First-principles data

Calculations on Ac2 Fe1 Na1 O6 (space group Fm-3m, #225) with r²SCAN (remark: not the ground state; doubtful) yield an orientationally averaged effective hole mass (harmonic average) of 2.411 m_0.